At the PBEsol level, the (100) surface of U2TlSe6 (Immm) (5.9 Å film) shows a DOS within ~0.2 eV of E_F of 1.288 states/eV per atom and a spin polarisation near the Fermi level of 74.57 %.
According to HSEsol, intermetallic RhCo₃Ni₂Al₆ (001) (C2/m, no. 12) (film thickness 18.3 Å) has a DOS within ~0.2 eV of E_F of 0.215 states/eV per atom, a spin polarisation near the Fermi level of 19.16 % and a largest on-site spin moment of 1.580 μ_B.
At the OFR2 level, intermetallic VCr₂ (Cmcm, no. 63) shows a DOS within ~0.2 eV of E_F of 0.540 states/eV per atom.
According to HSE06, the (100) surface of MgCoGe (P4/nmm) (5.8 Å film) has a DOS within ~0.2 eV of E_F of 0.537 states/eV per atom.
According to vdW-DF, intermetallic Mn₂FeAl₃ (110) (P4/mmm, no. 123) (film thickness 4.0 Å) has a DOS within ~0.2 eV of E_F of 0.722 states/eV per atom, a spin polarisation near the Fermi level of -1.94 % and a largest on-site spin moment of 2.921 μ_B.
At the r2SCAN level, full-Heusler ScPd₂Pb (110) (film thickness 7.0 Å) shows a DOS within ~0.2 eV of E_F of 0.485 states/eV per atom.
According to PBEsol, a (001) film of BaRhIn2 (about 8 Å thick, with Mg for the outermost In) has a DOS within ~0.2 eV of E_F of 0.573 states/eV per atom.
According to LDA, the (10-11) surface of Ni3Ge2 (R-3m) (8.3 Å film) has a DOS within ~0.2 eV of E_F of 0.654 states/eV per atom.
At the SOGGA level, the (100) surface of Hf5RhSb2 (I4/mcm) (10.9 Å film) shows a DOS within ~0.2 eV of E_F of 1.046 states/eV per atom.
According to BEEF-vdW, intermetallic TiMo₃ (100) (Cmmm, no. 65) (film thickness 9.4 Å) has a DOS within ~0.2 eV of E_F of 1.046 states/eV per atom.
At the HSE12s level, intermetallic WNi₃Zn₂ (110) (P4/mmm, no. 123) (film thickness 7.5 Å) shows a DOS within ~0.2 eV of E_F of 0.418 states/eV per atom.
According to HSE06, the (11-20) facet of cesium platinum fluoride CsPtF₆ (R-3m, no. 166) (film thickness 4.0 Å) has a DOS within ~0.2 eV of E_F of 0.623 states/eV per atom.